1. rearranged form of amorphous Al2O3 with F, recoil ejection of AlF from the surface, kick along the outward normal to the group AlF as a whole with ligands that it shared with its neighbours, which has 3 Al-O and 1 F-Al bonds to the surface and whose Al lies 2.74 Å below the highest atom, 1.11 nm² cell at 0 K: DFT (r2SCAN) (remark: a learned potential made the glass) mean Bader charge of the O bonded to it (before the kick) -1.64 e